Q: What does optB86b-vdW give for Ge3As2 (R-3m)?
A: The volumetric mass density is 6.04 g/cm3, the ΔE vs. competing phases is 111 meV per atom and the Fermi-level density of states is 0.34 per eV per atom.